With DFT (r2SCAN), we obtain for Ga₃B₁₅P₁₆O₂ [Cm, no. 8] (mid pair) a minimum O–O separation of 4.969 Å.